Simulation summary

[r2SCAN+rVV10] clean wurtzite ZnO(10-10) surface, etch step *OH + *OH → *O + H2O(g) (H2O forming from OH and a neighbouring OH; once the site has reacted with 2 HCl), 1.34 nm² cell (remark: not checked against measurements; the initial surface may have a lower form): reaction energy (to the separated products) = 2.33 eV, reaction energy (to the adsorbed products, before desorption) = 1.04 eV
[optB88-vdW//rev-vdW-DF2] C6H6_ad + O_ad → cyclo[CCHCHCHCHCH]_ad + OH_ad on Rh(211) (remark: not checked against measurements): reaction energy (each species adsorbed separately) = 0.24 eV
[r2SCAN+rVV10] bare TiN(100), reaction Si2Cl6 → Si(SiCl3)Cl2* + Cl*, 1.16 nm² cell (remark: not checked against measurements; the product is barely a minimum): reaction energy (from the separated reactants to the adsorbed products) = -2.94 eV
[optB88-vdW//rev-vdW-DF2] the reaction CH3CHCH2* → CH3CCH2* + H* on Al/Rh-terminated RhAl(110) (remark: not checked against measurements): reaction energy (each species adsorbed separately) = 0.51 eV
[RPBE//rev-vdW-DF2] NbCl5* + Si* → NbCl4* + SiCl* on Si-terminated NbSi2(10-12) (remark: this method puts whole depositions too far uphill): reaction energy (each species adsorbed separately) = -0.67 eV
[rev-vdW-DF2//r2SCAN+rVV10] Cu2O(100) with 5.6 bridging OH per nm² (a model of copper's native oxide), reaction [C2H3O2]* + Hf(NMe2)4 → NMe2* + [C2H3O2]Hf(NMe2)3* (Hf(NMe2)4 = tetrakis(dimethylamido)hafnium) at a full inhibitor layer of acetic acid (bound by AcOH + OH* → C2H3O2* + H2O; 5.6 per nm²), 1.43 nm² cell (remark: not checked against measurements; in the adsorbed product the ligand only bridges to the surface): reaction energy (from the separated reactants to the adsorbed products) = 0.34 eV
[RPBE//rev-vdW-DF2] the reaction AlH3F* + RuF4* → RuHF4* + AlH2F* on Al-terminated RuAl(100) (remark: this method puts whole depositions too far uphill): reaction energy (each species adsorbed separately) = 0.79 eV
[rev-vdW-DF2//r2SCAN+rVV10] Si0.5Ge0.5(100)-(2×1), with one F on each dimer atom, etch step (*Si)SiF3 + F(g) → *Si• + SiF4(g) (F• breaking the last Si-Si back bond; once the site has reacted with 2 F2), at a site where one Si atom starts bonded to F at 1.56, F at 1.59, F at 1.60, Si at 2.34 Å, 1.22 nm² cell (remark: not checked against measurements; its electronic state is in doubt; one random arrangement of the alloy): reaction energy (from the separated reactants to the adsorbed products, before desorption) = -4.80 eV, desorption energy of the gaseous product = 0.42 eV